Simulation summary

CuAlTe2 (No. 122) was studied in a model fitted to full electron-phonon transport (PBEsol, on bands fitted to HSE06's, with spin-orbit coupling), where its peak power factor with holes equals 21 μW/(cm K²). InSbS3 (No. 62) was studied in a model fitted to full electron-phonon transport (PBEsol, on bands fitted to HSE06's, with spin-orbit coupling), where its peak power factor with holes equals 8.6 μW/(cm K²).